Calculated properties

rev-vdW-DF2 gives Li2Pd [R-3m] an energy of formation of -0.28 eV/atom.
r2SCAN+rVV10 gives S1 Sn1 Zr1 [P4/nmm, no. 129] an energy of formation of -1.07 eV/atom.
DFT-r2SCAN gives N3 W1 Y1 [C2/c, no. 15] an energy of formation of -1.21 eV/atom.
DFT-r2SCAN gives CaAgI3 [C2/c] an energy of formation of -1.22 eV/atom.
DFT-r2SCAN predicts that Sc2ZrC4 [P4/mmm] has an energy of formation of -0.63 eV/atom.
DFT-r2SCAN gives BiInS3 [Pnma] an energy of formation of -0.60 eV/atom.
DFT-HSE06 gives La2CdPdO6 [P21/c] an energy of formation of -2.14 eV/atom.
HSE06+D3 predicts that aluminum monosulfide [P6₃/mmc, no. 194] has an energy of formation of -0.97 eV/atom.
DFT-PBEsol predicts that B8 Hf3 Sn1 Ti2 [P3m1, no. 156] has an energy of formation of -0.99 eV/atom.
DFT-r2SCAN gives Ru1 Sc2 Sn1 [Fm3̄m, no. 225] an energy of formation of -0.55 eV/atom.
DFT-r2SCAN predicts that MnNiAl4 [P1] has an energy of formation of -0.29 eV/atom.
DFT-r2SCAN predicts that B7 Hf4 Si1 [P6̄m2, no. 187] has an energy of formation of -0.85 eV/atom.